| Compound | Symmetry | System | Functional | Remark | Result |
|---|---|---|---|---|---|
| hydroxylated α-cristobalite SiO2(101) (single silanols, 4.9 OH/nm²) | - | N atom (in C4H12N2Si; bonded to 2 C and Si) of the adsorbed product of the step O-SiH(NMe2)2* + H → O-Si(NMe2)2* + H2 (earlier: SiH(NMe2)3 binds at O-H and loses NMe2 as HNMe2), coverage = 0.61/nm2 | r²SCAN on r²SCAN+rVV10 geometries | the product may have lower forms | ground-state Bader charge of N -1.56 e; final-state partial charge on N from Bader analysis, including the charge of the core hole -1.34 e; number of electrons gained by the adsorbate on core-hole formation from Bader analysis, which overestimates the charge transfer 0.10 |
| gas-phase dissociative ionization e⁻ + GeCl2(py) → GeCl2⁺ + pyridine + 2 e⁻ | - | py: pyridine | B2GP-PLYP-D3(BJ)//ωB97X-D3(BJ) | not checked against measurements | thermochemical reaction threshold ΔE(0 K) 11.14 eV |
| adsorbate-free Pt(111) surface | - | ordered monolayer of the thiol C11H24S (R-SH → RS* + ½ H2, R = undecyl) | r²SCAN+rVV10 on rev-vdW-DF2 geometries | this kind of calculation missed its lab check | optimal packing density among 3.75, 4.28 and 5 (lowest energy per molecule) 3.75 molecules/nm² |
| hydroxylated bixbyite In2O3(111) with 3.4 bridging OH/nm² | - | reaction O-H* + SiH(NMe2)3 → O-SiH(NMe2)2* + HNMe2 (first ligand exchange), A = 1.78 nm² per surface cell | transition-state theory on HSE06-D3(BJ)//r²SCAN+rVV10 | r2SCAN+rVV10 missed its lab check on barriers | log10 k (s⁻¹) for barrier crossing from the adsorbed state, 100 °C 5.4; log10 k (s⁻¹) for barrier crossing from the adsorbed state, 200 °C 6.8; log10 k (s⁻¹) for barrier crossing from the adsorbed state, 300 °C 7.7; log10 k (s⁻¹) for barrier crossing from the adsorbed state, 400 °C 8.3 |
| aqueous cleavage of the Al-O bond of Al(OH)2(H2O)-OSi(OH)3 (a cluster model of a silicate of Al) by HF2⁻ with NH4⁺ | - | 3 additional explicit water molecules, 1 M preassociated etchant, incoming ligand binds to the metal first | ωB97M-V/C-PCM//B3LYP-D4 | this method missed its lab check; the metal has fewer neighbors than in many solids, so may react far more easily than its film; the metal may hold too few waters; ωB97M-V's barriers on metals are below measured ones; forms with a further bridge, which can be much lower, were left out | effective activation Gibbs energy at 25 °C (maximum rise above the lowest preceding minimum, reactants included) 64.6 kJ/mol; log10 of the reaction rate per bond in 1/s from the Eyring equation at 25 °C with the preassociated etchant complex at 1 M 1.5 |
| gaseous CF3CH=CF2 | - | name: 1,1,3,3,3-pentafluoropropene | ωB97M-V without VV10//ωB97X-D3(BJ) | - | total dipole moment 1.66 D; static electronic polarizability (αxx + αyy + αzz)/3 6.36 Å3 |
| C14 Laves phase KPb2 | - | after r2SCAN structural relaxation | r²SCAN + SOC + Boltzmann transport with a constant relaxation time | the same calculation in r2SCAN missed its lab check on Hall coefficients for a constant mean free path | 295 K ordinary Hall coeff. (low field, B along a, − for electrons, + for holes) -0.909 ×10⁻¹⁰ m³/C; initial slope dρ_H/dB of the ordinary Hall resistivity at 295 K for B ∥ c (negative if electron-like) -1.61 ×10⁻¹⁰ m³/C; directional mean of the ordinary Hall coefficient for ωcτ ≪ 1 at 295 K (RH < 0 for electrons) -1.14 ×10⁻¹⁰ m³/C |
| reaction Ni(CH3N(CH3)CH2C(CH3)O)* → Ni* + CH3N(CH3)CH2C(CH3)O* on Ni-terminated δ-Ni2Si(100) (axes b < a < c) | - | - | r²SCAN+rVV10//rev-vdW-DF2 | the same calculation in rev-vdW-DF2 missed its lab check; no saddle, as the path falls straight to the products | activation energy along the proposed path, from the adsorbed reactant 0.49 eV |
| hydroxyl-terminated monoclinic HfO2(-111) with 2.3 terminal and 2.3 bridged OH per nm² | - | band of the Hf-O stretch of OH bonded to Hf (one mode per cell) at the reacting site before the step O-H* + Hf(OMe)4 → O-Hf(OMe)3* + MeOH, in-plane cell area of 1.3 nm² | rev-vdW-DF2 | - | average interatomic distance in the bonds that stretch 2.050 Å |
| Cl atom transfer from adsorbed SiClOH to the Si-terminated (112) surface of tetragonal MoSi2, leaving SiOH* | - | - | r²SCAN+rVV10//rev-vdW-DF2 | not checked against measurements; the surface itself rearranges | reaction energy with each species adsorbed separately -0.27 eV |
| NO on β-Mo2N(001) with both Mo and N atoms in the terminating layer | - | - | detailed balance with unit sticking on optB88-vdW//rev-vdW-DF2 | the same calculation in rev-vdW-DF2 missed its lab check on binding energies | base-10 logarithm of the desorption rate constant in s⁻¹ at 200 °C -22.1; base-10 logarithm of the desorption rate constant in s⁻¹ at 300 °C -15.2; base-10 logarithm of the desorption rate constant in s⁻¹ at 400 °C -10.4 |
| aqueous cleavage of the Si-O bond of Si(OH)3-OCH3 (a cluster model of deposited SiO2) by HF | - | microsolvated by 3 extra waters, 1 mol/L etchant, associative route | ωB97M-V/SMD//B3LYP-D4 | this method missed its lab check | free energy of the pre-reaction complex with respect to the isolated reactants at 25 °C 15.9 kJ/mol; first transition-state free energy referenced to the reactants at infinite separation (silicon–fluorine bond formation, 25 °C) 63.5 kJ/mol; relative free energy ΔG of the adduct IM1 at 25 °C (separated reactants taken as zero) 37.4 kJ/mol; ΔG(TS2, 2 H transfers) vs. separated reactants at 25 °C 44.2 kJ/mol; Gibbs free energy change from the separated reactants to the second intermediate, an adduct, at 25 °C 16.6 kJ/mol; ΔG‡ for Si-O bond cleavage via TS3 measured from the separated reactants at 25 °C 19.3 kJ/mol |
| HfO2 with the monoclinic P21/c structure, In acceptors on 6.25% of the cation sublattice, O-site vacancies (1.56%) providing charge compensation | - | fully relaxed, single Hf30In2O63 SQS | HSE06 | not checked against measurements | shortest edge length of the pseudo-cubic unit cell 5.138 Å; intermediate pseudocubic lattice constant 5.174 Å; long-axis lattice parameter of the pseudocubic cell 5.311 Å |
| 4H-SiC | P63mc | Ag on Si's site, on the 2b site with 4 C neighbours at a mean 1.89 Å, in the growth that favours it most, with chemical potentials relative to the elements of 0 eV for Ag and -0.59 eV for Si | r²SCAN with HSE06 band edges | not converged with the cell's size; an unsure finite-size correction; not checked against measurements | defect formation energy at the valence band maximum (q = -3) 12.81 eV |
| clean C54-TiSi2(001) surface | - | reaction [C2H5O]* + HfCl4 → Cl* + [C2H5O]HfCl3 at a full inhibitor layer of ethanol (bound by EtOH → C2H5O* + H*; 5.1 per nm²), lateral cell area 1.57 nm², under 10 Pa of gas | transition-state theory on rev-vdW-DF2//r²SCAN+rVV10 | not checked against measurements; the slab has a lower form; with estimated vibrations | Arrhenius parameter Ea for the rate constant from the adsorbed state at 250 °C 0.84 eV; log10(k/s⁻¹) from the adsorbed state at 250 °C 3.9; base-10 logarithm of the reverse rate coefficient in s⁻¹ at 250 °C 12.5; log10 of the reactive sticking probability at 250 °C -10.7 |
| hexagonal ZnO (P63mc) in which Ga substitutes for 1.39% of the Zn (dopant concentration 5.9×10²⁰ cm⁻³) | - | neutral dopants in a periodic supercell, undoped r2SCAN lattice parameters, without SOC | r2SCAN | the same calculation in HSE06 missed its lab check | shift of the absorption onset to higher energy on filling the rigid bands of the undoped host with as many electrons 0.956 eV; rigid-band conductivity effective mass of the pure host at the same free-electron density 0.395 m_0; unscreened plasma frequency ħω_p (rigid-band model of the undoped host, same electron density) 1.43 eV |
| wurtzite AlN with In on 16.7% of the cation sites, with the dopants filling adjacent basal planes in turn | - | stress-free, Al40In8N48 cell, lowest unconstrained path found for polarization reversal in 48 formula units | LDA | not checked against measurements | polarisation switching barrier 99.7 meV per formula unit |
| fluorinated β-Ga2O3(010), with 11.6 F per nm² | - | reaction Ga* + 3 F* + 3 C2H6(g) → Ga vacancy + Ga(C2H5)3(g) + 3 HF(g) at a top Ga atom (originally bonded to 3 F and 2 O), 1.37 nm² cell | HSE06-D3(BJ)//r²SCAN+rVV10 | r2SCAN+rVV10 missed its lab check on which materials etch; the surface is metastable, as it has a lower form | overall reaction energy per atom removed 7.24 eV |
| an O vacancy with added NH near the interface of amorphous HfO2 on amorphous InGa3Zn2O8 | - | 0.7 Å into the amorphous InGa3Zn2O8 from interface 1 | HSE06 | one site in one model; a metastable level; the glass itself may hold the carrier; the passivant doesn't stay bonded at the defect; includes a wider rearrangement of the stack; this method missed its lab check | thermodynamic transition level ε(+4/+3) relative to the valence band maximum of amorphous InGa3Zn2O8 2.21 eV; thermodynamic transition level ε(+3/+2) relative to the valence band maximum of amorphous InGa3Zn2O8 2.44 eV; thermodynamic transition level ε(+2/+1) relative to the valence band maximum of amorphous InGa3Zn2O8 2.45 eV |
| mono-F-terminated Si(100)-(2×1) (one F bonded to each dimer atom) | - | etch step F2(g) → F (on a further Si) + F (on a further Si and a further Si), with the surface's Si-Si parted (the first reaction of F2 near the Si-Si back bond of (*Si)SiF3; once the site has reacted with 2 F2), surface area of 1.18 nm² per cell | transition-state theory on rev-vdW-DF2//r²SCAN+rVV10 | r2SCAN+rVV10 missed its lab check on barriers; a lower path may exist; another bond may react more easily; the saddle may be that of another motion | log10 of the pseudo-first-order rate constant in s⁻¹ per free site, from the gas at 1 Torr and 25 °C 1.8; log10 of the pseudo-first-order rate constant in s⁻¹ per free site, from the gas at 1 Torr and 250 °C 2.4; log10 of the pseudo-first-order rate constant in s⁻¹ per free site, from the gas at 1 Torr and 600 °C 2.8 |
| indium gallium zinc oxide | P2/m | Se_O, Ga and Zn ordered in rows, charge +4, on the O site with 1 Ga at 1.94 Å and 3 In at 2.21 to 2.23 Å, atom: In with 5 O at 2.05 to 2.30 Å, 1 Se at 2.52 Å, 1 Zn at 2.97 Å and 1 Ga at 3.00 Å, 2.5 Å from the defect | PBEsol ΔSCF on r²SCAN geometries | such values missed their lab check, which had only other elements | indium 3d core-electron binding energy minus its value at the same site in the defect-free lattice 1.35 eV; In 3d binding energy minus its site-averaged value in the defect-free lattice 1.32 eV |
| Al(CH3) on Ru(10-15) | - | in-plane cell area 1.35 nm² | rev-vdW-DF2 | not checked against measurements | adsorbate formation energy averaged over the layer, 0.7 nm⁻², with chemical potentials set by Al(s), CH4(g) and H2(g) -1.69 eV; adsorbate formation energy averaged over the layer, 3.0 nm⁻², with chemical potentials set by Al(s), CH4(g) and H2(g) -1.58 eV; adsorbate formation energy averaged over the layer, 4.4 nm⁻², with chemical potentials set by Al(s), CH4(g) and H2(g) -1.54 eV; adsorbate formation energy averaged over the layer, 8.9 nm⁻², with chemical potentials set by Al(s), CH4(g) and H2(g) -1.21 eV; adsorbate formation energy averaged over the layer, 11.8 nm⁻², with chemical potentials set by Al(s), CH4(g) and H2(g) -0.88 eV |
| the reaction AlCpI* → AlI* + (Cp)* on Al/Rh-terminated RhAl(110) | - | - | r²SCAN+rVV10//rev-vdW-DF2 | this method puts whole depositions too far uphill | reaction energy with each species adsorbed separately 0.15 eV |
| adlayer of TiCp on Al-terminated Al3Ti(110) | - | in-plane cell area 1.4 nm² | rev-vdW-DF2 | not checked against measurements; the program warned about an electronic state | adsorbate formation energy averaged over the layer, 1.4 nm⁻², with chemical potentials set by Ti(s), CH4(g) and H2(g) 3.94 eV; adsorbate formation energy averaged over the layer, 4.3 nm⁻², with chemical potentials set by Ti(s), CH4(g) and H2(g) 4.34 eV |